First-principles data

film of orthorhombic PtF4 (100) on cubic Si (110), fit 3 by r2SCAN+rVV10 -> work of separation per unit area 4.59 J/m², shortest film–substrate distance 1.58 Å, interface dipole 5.79 eV
P-3m1 Pr2O2Se(01-11) on C2/c BiVO4(11-1) by r2SCAN+rVV10 -> work of separation per unit area 0.659 J/m², shortest film–substrate distance 2.11 Å, interface dipole 0.376 eV
P63/mmc AgCoO2(10-10) on Pm-3m BaSnO3(110) by r2SCAN+rVV10 -> work of separation per unit area 1.09 J/m², shortest film–substrate distance 1.95 Å, interface dipole 0.339 eV
film of tetragonal Sn (110) on orthorhombic Cu2SnTe3 (010) by r2SCAN+rVV10 -> work of separation per unit area 0.736 J/m², shortest film–substrate distance 2.56 Å, interfacial contact potential -0.000584 eV
film of hexagonal ZnO (10-10) on orthorhombic MgSiN2 (100) by r2SCAN+rVV10 -> work of separation per unit area 3.61 J/m², shortest film–substrate distance 1.72 Å, interface dipole 0.00344 eV
film of rhombohedral Al2O3 (01-12) on tetragonal NiSi3P4 (102) by r2SCAN+rVV10 -> work of separation per unit area 0.723 J/m², shortest film–substrate distance 1.63 Å, interface dipole -1.89 eV
film of hexagonal MgB2 (10-11) on body-centered cubic V (100) by r2SCAN+rVV10 -> work of separation per unit area 4.09 J/m², shortest film–substrate distance 2.10 Å, interfacial contact potential -0.260 eV
Im-3m Na(110) on R-3m PtCoO2(01-12) by r2SCAN+rVV10 -> work of separation per unit area 1.48 J/m², shortest film–substrate distance 2.23 Å, interfacial contact potential -2.21 eV
film of tetragonal TiAl3 (001) on rhombohedral Ni3Se2 (10-11) by r2SCAN+rVV10 -> work of separation per unit area 2.46 J/m², shortest film–substrate distance 2.34 Å, interfacial contact potential -0.193 eV
film of tetragonal LaOF (001) on cubic RuSe2 (100) by r2SCAN+rVV10 -> work of separation per unit area 1.23 J/m², shortest film–substrate distance 2.18 Å, interface dipole -0.400 eV
Pm-3m AuZn(110) on Fm-3m RbCl(100) by r2SCAN+rVV10 (remark: this method failed a lab check: work of separation) -> work of separation per unit area 0.381 J/m²
film of body-centered cubic Nb (110) on cubic LaRu2 (111) by r2SCAN+rVV10 -> work of separation per unit area 3.44 J/m², shortest film–substrate distance 2.48 Å, interfacial contact potential 2.60 eV